Computed values

compound, space group, system, functional, remark, result
dissociation of adsorbed SiHCl₃ into adsorbed SiHCl₂ and Cl on PF₃-precovered Ni/Si-terminated NiSi(111) (2.6 PF₃/nm²), -, surface cell area 1.16 nm², rev-vdW-DF2, not checked against measurements, ΔEr (each adsorbed species calculated separately) -1.36 eV
rutile GeO₂, -, Se-on-O substitution (Se_{O}), HSE, the host's gap may be too narrow, (+/0) defect level above the top of the valence band 1.76 eV; donor ionization energy (+/0) 2.02 eV
"Eu-doped, O-deficient tetragonal ZrO₂ (P42/nmc) with Eu on 6.25% of cation sites and compensating vacancies on 1.56% of O sites", -, "no applied stress, one SQS realization with cell contents Zr₃₀Eu₂O₆₃", r²SCAN, the same calculation in r2SCAN+rVV10 missed its lab check, energy relative to the polar o-phase (Pca2_1) 4.8 meV per formula unit
antiferrodistortive SrTiO₃, -, "Rh-on-Ti substitution (Rh_{Ti}), μ_tot(q = 0) = 1 μB, μ_tot(q = -1) = 0 μB", r²SCAN, "the carrier changes its orbital on the way; depends on the cell's size; may include a distortion of the host itself; such barriers missed their lab check, and real ones can be far lower", "classical electron-capture energy barrier from the crossing of the configuration-coordinate curves, initial charge 0 0.24 eV; Marcus activation energy for electron capture by the defect in charge state 0 0.23 eV; ΔEb for h⁺ capture (Marcus), initial charge state -1 0.00 eV"
gaseous Y(iPr-fmd)3, -, "name: tris(N,N'-diisopropylformamidinato)yttrium", binary-encounter-Bethe (BEB) theory on Hartree-Fock orbitals with an ωB97M-V threshold, not checked against measurements, Maxwellian electron-impact ionization rate coefficient at Te = 2 eV 2.1e-15 m³/s; Maxwellian electron-impact ionization rate coefficient at Te = 3 eV 1.4e-14 m³/s; Maxwellian electron-impact ionization rate coefficient at Te = 5 eV 8.6e-14 m³/s; Maxwellian electron-impact ionization rate coefficient at Te = 10 eV 4.6e-13 m³/s
a-InGaO (In:Ga = 1:2), -, "O atom (bonded to 2 In and 1 Ga at 1.84 to 2.28 Å), pristine, quenched model 6", r²SCAN, such values missed their lab check; a learned potential made the glass, oxygen-17 quadrupolar coupling C_Q 4.92 MHz; EFG asymmetry parameter η 0.41
InAl₃P₄, P4̄3m, "Sr-on-Al substitution (Sr_{Al}), ordered phase of the alloy", DD-RSH-CAM, -, "shortest Sr–P bond length, q = +1 2.84 Å; off-center displacement of Sr (charge state +1) 0.48 Å; shortest Sr–P bond length, q = 0 2.79 Å; off-center displacement of Sr (charge state 0) 0.39 Å; shortest Sr–P bond length, q = -1 2.78 Å; off-center displacement of Sr (charge state -1) 0.08 Å"
"OH/NH-terminated β-Si₃N₄(0001) (6.0 OH/nm², 6.0 NH/nm²)", -, "etch step (*N)2(*NH)SiF + HCl(g) → (*N)(*NH)SiClF + *NH (HCl breaking the Si-N back bond (to *N)), 1.50 nm² surface cell", RPBE//r2SCAN+rVV10, "not checked against measurements; the surface is metastable, as it has a lower form", ΔE_ads prior to reaction (< 0 when bound) -0.03 eV
Si(100)-2×1 with the dangling bond of every dimer atom saturated by one F, -, "etch step (*Si)2(*SiF)SiF → the surface without it + SiF2(g) (SiF2 leaving, with its neighbour's F; biaxially strained by +2%), 1.23 nm² surface cell", transition-state theory on rev-vdW-DF2//r2SCAN+rVV10, r2SCAN+rVV10 missed its lab check on barriers; for the first to leave a perfect terrace; the products lie above the transition state, common logarithm of the barrier-crossing rate coefficient in s⁻¹ at 25 °C -55.7; common logarithm of the barrier-crossing rate coefficient in s⁻¹ at 250 °C -24.9; common logarithm of the barrier-crossing rate coefficient in s⁻¹ at 600 °C -8.5
reaction H₂* → 2 H* on Al-terminated Al₃Ti(110) precovered with 11.4 Cl per nm², -, surface cell area 1.4 nm², harmonic transition-state theory on optB88-vdW//rev-vdW-DF2, "the same calculation in rev-vdW-DF2 missed its lab check on clean surfaces' barriers; the surface itself rearranges; an adsorbed state may be short-lived; the layer has a lower arrangement that the search missed; the barrier may be far too high, as the path may not begin at the reactant's lowest pose; may include a further rebuilding of the surface; a lower path may have been missed; DFT didn't follow the whole path", "log10(k1/s⁻¹), forward step, T = 200 °C 1.8; log10(k1/s⁻¹), forward step, T = 300 °C 3.2; log10(k1/s⁻¹), forward step, T = 400 °C 4.1"
rhombohedral BaTiO₃, -, "Cd-on-Ti substitution (Cd_{Ti}), at the chemical-potential limit giving the lowest formation energy, Δμ(Cd) = -1.42 eV, Δμ(Ti) = -8.9 eV (elemental references)", r2SCAN with HSE06 band edges, not checked against measurements, defect formation energy at the valence band maximum (q = 0) 2.46 eV; defect formation energy at the valence band maximum (q = -2) 3.91 eV; formation energy for EF in the middle of the band gap -0.05 eV
Ge, Fd3̄m, "Mn substituting for Ge at the 90° Shockley partial, Burgers vector 1/6⟨112⟩, line along ⟨110⟩, glide plane (111), core structure: glide set, with the double-period reconstruction, one defect per 16.1 Å of line", r²SCAN, -, "Mn nearest-neighbour distance at the dislocation core (q = -1) 2.42 Å; net atomic charge of Mn at the dislocation core from Löwdin population analysis, charge state -1 0.98 e; Hirshfeld μ(Mn), core site, charge state -1 3.94 Bohr magnetons; separation between the most favourable binding site and the centre of the dislocation core in charge state -1 0.9 Å; percentage excess in Voronoi volume, in the pristine core, at its preferred site in charge state -1 2.6 %"
overlayer of AlF on Al-terminated NiAl(100), -, surface cell area 1.0 nm², rev-vdW-DF2, not checked against measurements; lies above a mixture of thinner and denser layers in rev-vdW-DF2, "average E_ads at 6.0 adsorbates/nm², negative for exothermic adsorption -2.20 eV"
reaction MoHCp(CO)3* → MoH(CO)3* + (Cp)* on Mo(110) precovered with 9.1 NH per nm², -, surface cell area 1.75 nm², harmonic transition-state theory on r2SCAN+rVV10//rev-vdW-DF2, "the same calculation in rev-vdW-DF2 missed its lab check on clean surfaces' barriers; an adsorbed state may be short-lived; it may split as it lands; the layer has a lower arrangement that the search missed; the barrier may be far too high, as the path may not begin at the reactant's lowest pose; only an estimate, as no saddle converged; may be too fast, as any rise to the separated fragments isn't counted", "log10(k1/s⁻¹), forward step, T = 200 °C -18.5; log10(k1/s⁻¹), forward step, T = 300 °C -12.7; log10(k1/s⁻¹), forward step, T = 400 °C -8.5"
a-InGaO (In:Ga = 1:1), -, "O atom (bonded to 2 In and 1 Ga; 3.62 Å from the defect) at an O vacancy holding one H (charge -1; as H on metal; the missing O was bonded to 2 In and 1 Ga; nearest metals Ga at 1.5 Å, In at 1.8 Å, In at 2.3 Å, Ga at 3.0 Å and Ga at 3.3 Å)", r²SCAN, "not checked against measurements; a learned potential made the glass; it may ionize in a larger cell; metals trap two of the electrons, and in HSE06 such forms are almost never as stable as charge +1; without the cell's charged background, about 0.2 eV higher per unit of positive charge; with the core hole its sign may differ", "O 1s binding energy shift without final-state effects, relative to the O average in the defect-free film -0.03 eV; initial-state ΔBE(O 1s) vs. the same atom without the defect -0.01 eV"
gaseous VHEt3, -, name: triethylhydridovanadium, binary-encounter-Bethe (BEB) theory on Hartree-Fock orbitals with an ωB97M-V threshold, not checked against measurements, 8 eV total electron ionisation (EI) cross-section 0.0467 Å²; 10 eV total electron ionisation (EI) cross-section 0.226 Å²; 12 eV total electron ionisation (EI) cross-section 0.874 Å²; 15 eV total electron ionisation (EI) cross-section 2.68 Å²; 20 eV total electron ionisation (EI) cross-section 7.28 Å²; 30 eV total electron ionisation (EI) cross-section 14.0 Å²
cubic diamond (C), -, "pair made of a substitutional B atom and the vacancy (B_{C}–V_{C}), μ_tot(q = +1) = 0 μB, μ_tot(q = 0) = 1 μB", HISS, such values missed their lab check, "spectral width of the emission at T = 0 K (e⁻ capture, initial q = +1) 0.25 eV; 0 K emission peak width (FWHM) for capture of a VBM hole by the 0 charge state 0.24 eV"
α-cristobalite SiO2(101) with 4.9 single silanols per nm², -, "band of the Si-O stretch of OH bonded to Si (mixed with the motion of the slab's own bonds; the higher in wavenumber of 2 such; one mode per cell) at the reacting site after the step O-HfI3* + H2S → O-HfI2(SH)* + HI (earlier: HfI4 binds at O-H and loses I as HI), 1.6 nm² cell", GGA-PBEsol, the product may have lower forms, mean bond distance of the stretching bonds 1.619 Å
pristine monoclinic HfO₂(001), -, "C atom (bonded to H, O and 2 C) of intact adsorbed iPrOH, coverage = 0.95/nm2", r2SCAN on r2SCAN+rVV10 geometries, "the surface is metastable, as it has a lower form; at best metastable, as a reacted form is lower; a bond of the surface opens", "Bader charge on C in the ground state 0.39 e; Bader atomic charge q(C) in the core-hole final state, hole charge counted -0.60 e; adsorbate Bader electron gain in the core-hole state (overstates charge transfer) 0.15"
"amorphous Si₂N₂O with NH₂, OH and NH surface densities of 1.7, 3.4 and 3.4 nm⁻², respectively", -, "etch step (*NH)(*O)SiF2 + HF(g) + HF(g) → (*NH)SiF3 + *OH + HF(g) (HF breaking the Si-O back bond, with a second HF as the proton's relay; once the site has reacted with 1 HF), at the Si that loses its 1.62 Å bond, starting from F at 1.58 and 1.60 Å, O at 1.62 Å and N at 1.68 Å, 1.18 nm² surface cell", r2SCAN+rVV10, "not checked against measurements; its edge-sharing tetrahedra may be unusually reactive; one patch of a glass that a learned potential made; one site of one small amorphous model; the surface is metastable, as it has a lower form", energy of the separated products relative to the separated reactants -0.43 eV; ΔE (separated reactants → adsorbed products) -1.16 eV
a-InGaZnO (In:Ga:Zn = 2:1:2), -, "O atom (bonded to 2 In, 1 Ga and 1 Zn; 2.64 Å from the defect) at an O vacancy (charge 0; the missing O was bonded to 2 In and 2 Ga; nearest metals In at 1.9 Å, Ga at 2.1 Å, Ga at 2.2 Å, In at 2.4 Å and Zn at 2.9 Å)", HSE06 on r2SCAN geometries, "such values missed their lab check; a learned potential made the glass; it may ionize in a larger cell; the sign means little, as η is near 1", oxygen-17 quadrupolar coupling C_Q 2.09 MHz
Sb₂Te₃, R3̄m, "tetradymite structure, tensile loading in the [21̄1̄0] direction, all other stress components relaxed to zero", r2SCAN+rVV10, -, energy relative to the unstrained structure at 1% tensile strain 0.6 meV atom⁻¹; energy relative to the unstrained structure at 2.5% tensile strain 3.5 meV atom⁻¹; energy relative to the unstrained structure at 5% tensile strain 13.2 meV atom⁻¹
gaseous Cu(OAc)2, -, name: bis(acetato)copper, binary-encounter-Bethe (BEB) theory on G0W0 levels//ωB97X-D3(BJ), not checked against measurements, 12 eV total electron ionisation (EI) cross-section 0.196 Å²; 15 eV total electron ionisation (EI) cross-section 1.37 Å²; 20 eV total electron ionisation (EI) cross-section 4.65 Å²; 30 eV total electron ionisation (EI) cross-section 10.1 Å²; 50 eV total electron ionisation (EI) cross-section 15.7 Å²; 70 eV total electron ionisation (EI) cross-section 17.6 Å²
InAl₃As₄, P4̄3m, "Pb-on-In substitution (Pb_{In}), ordered phase of the alloy", HSE, "spin-orbit coupling matters here, and is left out; this method missed its lab check", (+/0) defect level above the top of the valence band 1.52 eV; donor ionization energy (+/0) 0.63 eV; acceptor ionization energy (0/-) 1.88 eV; (0/-) defect level below the bottom of the conduction band 0.27 eV
non-crystalline InGaZnO₄ formed by cooling at 270 kelvin per picosecond, -, "O vacancy holding one H (charge 0; as H on metal; the missing O was bonded to 1 In and 2 Ga; nearest metals Ga at 1.7 Å, Ga at 1.7 Å, Zn at 2.9 Å, In at 3.4 Å and Zn at 3.5 Å)", LAK on r2SCAN geometries, not checked against measurements; a learned potential made the glass; this form is never the stable one in HSE06, "rms width of the whole ESR spectrum from In, Ga and H hyperfine coupling 386.9 mT; residual In, Ga and H hyperfine-induced ESR width without the dominant nucleus (SD of the full spectrum about its centre) 10.0 mT; PR_spin (fraction of cell, ≈170 atoms) 0.043"
"elementary step SiH₃CH₃(ads) → SiH₂CH₃(ads) + H(ads) on CH₃-precovered (7.6 nm⁻²) δ-Ni₂Si(100) with Ni termination, indexed in the b < a < c setting", -, surface cell area 1.05 nm², RPBE//rev-vdW-DF2, "the surface itself rearranges; the layer rearranges into a higher form than its reference, and a lower one may exist; the search may have missed a lower arrangement of the layer; getting through the layer probably has a higher barrier", "reverse barrier height, Eb,rev, from products at infinite separation on the surface 0.44 eV"
"calcium and hafnium co-doped zinc blende Al₀.₇₅Sc₀.₂₅N, 8.33 at.% Ca and 8.33 at.% Hf on the cation sublattice", -, "no applied stress, one SQS realization with cell contents Al₂₈Sc₁₂Hf₄Ca₄N₄₈", r²SCAN, not checked against measurements, total energy relative to the wurtzite structure 125.9 meV per formula unit
PtAl₂, Fm3̄m, Pd-on-Pt substitution (Pd_{Pt}), optB86b-vdW on r2SCAN geometries, not checked against measurements, dissolution energy of Pd with elemental bulk Pd and Pt as reference states 0.83 eV
aqueous Si-O scission with OH⁻ as the etching species (Si(OSiH₃)F₂-OSiH₃ cluster for SiO₂), -, "1 explicit waters beyond the reactants, c(etchant) = 1 mol/L, associative", B3LYP-D4/C-PCM, this method missed its lab check; with so few waters the barrier may be far off, Gibbs free energy increase at 25 °C between the two points that define the ωB97M-V barrier 61.3 kJ/mol
amorphous Ga-Zn oxide (Ga:Zn = 1:2), -, "Zn atom (bonded to 5 O; 3.99 Å from the defect) at an O vacancy (charge 0; the missing O was bonded to 1 Ga and 3 Zn; nearest metals Zn at 1.4 Å, Ga at 1.7 Å, Zn at 1.9 Å, Zn at 2.4 Å and Zn at 3.4 Å)", HSE06 on r2SCAN geometries, such values missed their lab check; a learned potential made the glass, ⁶⁷Zn quadrupolar coupling constant C_Q -15.5 MHz
vacant O site near the junction of Si₄O₅N₂ with the (001) surface of Si, -, "0.3 Å into the amorphous Si4O5N2 from interface 1, total charge 0, reaction: Si-Si + H2S → Si-SH + H-Si", RPBE, one path at one site in one model; not checked against measurements, forward activation energy 2.27 eV; energy of the transition state relative to the final state 1.83 eV; ΔE = E_final − E_initial 0.43 eV
HfO₂ on SiO₂/Si(001), -, O atom (bonded to 1 Si at 1.60 Å and 1 Hf at 1.97 Å with an angle of 128°; 2.3 Å from the defect's centre; at the SiO2/HfO2 interface nearest the channel's upper face) at an O vacancy (charge 0; 0.1 Å into the amorphous SiO2 from the SiO2/HfO2 interface nearest the channel's upper face) in a stack, HSE06 ΔSCF, atoms' shifts narrowly missed their lab check; one small model of the interface, O 1s core-level shift relative to the same atom in the defect-free structure -0.31 eV